{"compound": "N in place of one Si atom 0.4 Å below the Si-terminated TaSi2(10-12) surface", "system": "N relaxes off the site", "method": "rev-vdW-DF2", "Δz of N from the topmost clean-surface atoms (positive outward) [Å]": -0.19, "off-centre displacement of the nitrogen atom [Å]": 1.55, "nearest N–Ta separation [Å]": 1.93, "N Bader charge [e]": -1.16, "maximum displacement of the host atoms [Å]": 0.20}
{"compound": "GeH2(SH)⁻ formation by electron attachment to gas-phase GeH3(SH) with loss of a neutral hydrogen atom", "method": "ωB97M-V//ωB97X-D3(BJ)", "remark": "not checked against measurements", "thermodynamic threshold energy at 0 K [eV]": 1.34}
{"compound": "Ag/Ag(111), single adatom", "system": "unreacted with the surface", "method": "r2SCAN+rVV10", "remark": "this method missed its lab check", "E_b = E_slab + E_atom − E_slab+atom [eV]": 2.40}
{"compound": "Si0.5Ge0.5(100), with OH on each dimer's Si and H on its Ge, on alternate sides of the row", "system": "reaction OH* + BuSH → SBu* + H2O (BuSH = butanethiol), 1.22 nm² cell", "method": "ωB97M-V//r2SCAN+rVV10", "remark": "r2SCAN+rVV10 missed its lab check on barriers; one random arrangement of the alloy", "ΔE‡ (from the adsorbed state) [eV]": 1.45, "saddle-point energy relative to the isolated reactants [eV]": 0.79}